First-principles data

compound & space group & method & perceptual lightness L* & CIE a* & CIE 1976 b* coordinate & CIE 1976 a,b chroma \\
\hline
AlIr$_2$Hf$_2$ & Immm & DFT-r2SCAN & 71 & 12 & 3 & 12 \\
Ir2Si & Fm-3m & DFT-r2SCAN & 87 & -8 & 26 & 27 \\
Al$_2$Mg$_5$ & C2/m & DFT-r2SCAN & 95 & 0.00 & -1 & 1 \\
Pt$_2$Ta$_3$Ti$_3$ & R32 & DFT-r2SCAN & 86 & -4 & 4 & 6 \\
AuAgZr$_4$C$_2$ & Amm2 & DFT-r2SCAN & 74 & 3 & 6 & 7 \\
ZnCuNi$_2$ & P4/mmm & DFT-r2SCAN & 81 & 1 & 3 & 3 \\
Fe2Pt3Cu & P4/mmm & DFT-r2SCAN & 82 & 0.00 & 0.00 & 0.00 \\
Fe$_2$ScGe$_2$ & I4/mmm & DFT-r2SCAN & 75 & 3 & 6 & 7 \\
AuAgMg$_2$ & Fm$\bar{3}$m & DFT-r2SCAN & 92 & -4 & -3 & 5 \\
Sn$_4$Cu$_2$La$_3$ & C2/m & DFT-r2SCAN & 76 & 2 & 0.00 & 3 \\
Pd$_5$ScSe & P4/mmm & DFT-r2SCAN & 79 & 4 & 4 & 5 \\
Zr3IrAu2Al3 & P-62m & DFT-r2SCAN & 76 & 0.00 & 1 & 1 \\
NiCa$_3$Si$_3$ & C2/m & DFT-r2SCAN & 71 & 0.00 & -1 & 1 \\
MnRh$_2$Si & P4/mmm & DFT-r2SCAN & 79 & 1 & 4 & 4 \\
HgPt$_4$Yb & F$\bar{4}$3m & DFT-r2SCAN & 79 & -4 & 0.00 & 4 \\
Y2CuSi3 & Fmmm & DFT-r2SCAN & 79 & -3 & 11 & 11 \\